Simulation summary

At the r2SCAN+SOC level, MgCd$_{2}$I$_{6}$ in C2/m shows a SOC-induced valence-band spin splitting of 0.00 meV, a k-linear spin-splitting coefficient of the valence band of 0.00 eV Å, a spin splitting of the conduction band of 0.00 meV and a conduction-band spin-splitting coefficient α of 0.00 eV Å. According to r2SCAN meta-GGA, MgPtZn$_{11}$ in C2/m has a real part of the dielectric constant at a wavelength of 633 nm of -21 and an Im(ε) at 633 nm of 27. According to r2SCAN meta-GGA, tetragonal scheelite bismuth orthovanadate has an in-plane (ab) electron effective mass of 0.96 m_0 and an electron effective mass along c of 8.2 m_0. According to r2SCAN meta-GGA, ordered W$_{0.5}$Mo$_{0.5}$ in P2$_{1}$/m has a CIELAB lightness L* of 80, a CIELAB a* of 0.00, a CIE 1976 b* coordinate of 1 and a CIE 1976 a,b chroma of 1.